When Sb (R-3m) is measured, a = 4.31, c = 11.279 Å (arsenic structure, 299 K, X-ray diffraction). We ran OFR2 on rhombohedral elemental antimony (space group R3̄m, #166) and found that its lattice constant a is 4.318 angstrom and its c-axis length is 11.189 angstrom.